{"compound": "gaseous ZrCpBr3", "system": "name: tribromo(cyclopentadienyl)zirconium", "method": "ωB97M-V//ωB97X-D3(BJ)", "C 2p share of the orbital emptied by vertical ionization [%]": 55, "Br 4p share of the orbital emptied by vertical ionization [%]": 39, "root-mean-square radius of the orbital emptied by vertical ionization [Å]": 2.5}
{"compound": "gaseous SiMe3(CF3)", "system": "name: trimethyl(trifluoromethyl)silane", "method": "ωB97M-V//ωB97X-D3(BJ)", "C 2p share of the orbital emptied by vertical ionization [%]": 42, "F 2p share of the orbital emptied by vertical ionization [%]": 24, "Si 3p share of the orbital emptied by vertical ionization [%]": 16, "C 2s share of the orbital emptied by vertical ionization [%]": 8, "H 1s share of the orbital emptied by vertical ionization [%]": 7, "root-mean-square radius of the orbital emptied by vertical ionization [Å]": 2.0}
{"compound": "gaseous W(tBu)F5", "system": "name: (tert-butyl)pentafluorotungsten", "method": "ωB97M-V//ωB97X-D3(BJ)", "C 2p share of the orbital emptied by vertical ionization [%]": 45, "W 5d share of the orbital emptied by vertical ionization [%]": 21, "H 1s share of the orbital emptied by vertical ionization [%]": 15, "F 2p share of the orbital emptied by vertical ionization [%]": 12, "root-mean-square radius of the orbital emptied by vertical ionization [Å]": 1.9}
{"compound": "gaseous MgH(tBu)", "system": "name: (tert-butyl)hydridomagnesium", "method": "ωB97M-V//ωB97X-D3(BJ)", "C 2p share of the orbital emptied by vertical ionization [%]": 59, "H 1s share of the orbital emptied by vertical ionization [%]": 30, "share of the orbital emptied by vertical ionization that lies outside the free atoms' occupied shells [%]": 4, "root-mean-square radius of the orbital emptied by vertical ionization [Å]": 1.9}
{"compound": "gaseous Ga(EtCp)Me2", "system": "name: (ethylcyclopentadienyl)dimethylgallium", "method": "ωB97M-V//ωB97X-D3(BJ)", "C 2p share of the orbital emptied by vertical ionization [%]": 90, "Ga 4p share of the orbital emptied by vertical ionization [%]": 4, "root-mean-square radius of the orbital emptied by vertical ionization [Å]": 1.9}
{"compound": "gaseous AlEtCl2", "system": "name: dichloro(ethyl)aluminium", "method": "ωB97M-V//ωB97X-D3(BJ)", "C 2p share of the orbital emptied by vertical ionization [%]": 55, "Cl 3p share of the orbital emptied by vertical ionization [%]": 22, "H 1s share of the orbital emptied by vertical ionization [%]": 12, "Al 3s share of the orbital emptied by vertical ionization [%]": 4, "root-mean-square radius of the orbital emptied by vertical ionization [Å]": 2.0}
{"compound": "gaseous HfCpF3", "system": "name: (cyclopentadienyl)trifluorohafnium", "method": "ωB97M-V//ωB97X-D3(BJ)", "C 2p share of the orbital emptied by vertical ionization [%]": 86, "Hf 5d share of the orbital emptied by vertical ionization [%]": 7, "F 2p share of the orbital emptied by vertical ionization [%]": 5, "root-mean-square radius of the orbital emptied by vertical ionization [Å]": 1.8}
{"compound": "gaseous MgCl(OSiMe3)", "system": "name: chloro(trimethylsiloxo)magnesium", "method": "ωB97M-V//ωB97X-D3(BJ)", "C 2p share of the orbital emptied by vertical ionization [%]": 50, "O 2p share of the orbital emptied by vertical ionization [%]": 33, "Si 3p share of the orbital emptied by vertical ionization [%]": 5, "H 1s share of the orbital emptied by vertical ionization [%]": 5, "root-mean-square radius of the orbital emptied by vertical ionization [Å]": 1.9}